{"formula": "tetragonal Ba2SnTiO6", "sg": "#123", "case": "in the Pb2SnTiO6 lattice", "xc": "GGA-PBEsol", "theoretical min. direct gap [eV]": 2.115}
{"formula": "TaSbV2O10", "sg": "P4", "xc": "GGA-PBEsol", "remark": "doubtful", "hole effective mass (harmonic mean over directions) [mₑ]": 1.959}
{"formula": "ErYInCd", "sg": "F-43m", "xc": "GGA-PBEsol", "cell volume per atom [Å^3/atom]": 25}
{"formula": "monoclinic CoCuTe3", "sg": "#12", "case": "-1% (001) biaxial strain", "xc": "rev-vdW-DF2", "net magnetization [μ_B/atom]": 0.1}
{"formula": "monoclinic HfTi2SiO8", "sg": "#12", "case": "-1% (001) biaxial strain", "xc": "GGA-PBE", "electron band mass [mₑ]": 1.12}
{"formula": "33R-SiC", "xc": "GFN1-xTB (tight binding)", "theoretical min. direct gap [eV]": 3.040, "expt.": "SiC (cubic, F-43m): smallest direct gap = 6.0 eV (300 K)"}
{"formula": "monoclinic Ta3Si3C5", "sg": "#8", "case": "+2% (001) biaxial strain", "xc": "PW91", "N(E) within ~0.4 eV of EF [states/eV per atom]": 0.213}
{"formula": "trigonal YScGaN3", "sg": "#156", "case": "in the YScInN3 lattice", "xc": "HSE06 hybrid DFT", "theoretical min. direct gap [eV]": 2.768}
{"formula": "hexagonal CrPb", "sg": "#194", "case": "in the CrSb lattice", "xc": "WC", "N(E) within ~0.2 eV of EF [states/eV per atom]": 1.175, "average electron speed at the Fermi level [10⁵ m/s]": 2.562, "DOS spin polarization near EF [%]": -31.33, "largest atomic spin magnetic moment [Bohr magnetons]": 2.784}
{"formula": "Ti2Mo3Ni", "sg": "Cm", "xc": "GGA-PBE", "formation energy per atom [eV per atom]": 0.1}
{"formula": "orthorhombic Au3NbS2Te2", "sg": "#35", "xc": "GGA-PBE", "N(E) within ~0.2 eV of EF [states/eV per atom]": 0.282}
{"formula": "monoclinic Fe7Co", "sg": "#12", "case": "+3% axial strain along [001] at fixed cross-section", "xc": "GGA-PBE", "N(E) within ~0.2 eV of EF [states/eV per atom]": 0.740, "DOS spin polarization near EF [%]": 15.34, "largest atomic spin magnetic moment [Bohr magnetons]": 2.509, "σ_uniaxial (tensile > 0) [GPa]": 7.587}
{"formula": "tetragonal HfO2", "case": "(110) plane strained biaxially by +3%, remaining dimensions unchanged", "xc": "GGA-PBE", "E_strain [meV atom⁻¹]": 23.10, "direction-averaged in-plane stress σip (positive for tension) [GPa]": 10.54}
{"formula": "monoclinic GeSSe", "sg": "#9", "xc": "SevenNet-0 (machine-learned potential)", "remark": "doubtful: it relaxed to a cell whose proportions differ from the given one's by over 8%", "cell volume per atom [Å^3/atom]": 27}
{"formula": "Ga3PAsSb", "sg": "P3m1", "xc": "GGA-PBE", "formation energy per atom [eV per atom]": -0.3}
{"formula": "TiSi2C3", "sg": "I-4m2", "case": "+1% biaxial strain in the (001) plane", "xc": "GGA-PBE", "a [Å]": 3.196, "unit-cell edge length c [Å]": 13.56, "crystallographic density Dx [g/cm3]": 3.358, "mean nearest-neighbour distance [Å]": 1.934, "minimum first-shell distance around Ti [Å]": 2.033, "maximum distance from Ti to its first-shell neighbors [Å]": 2.033}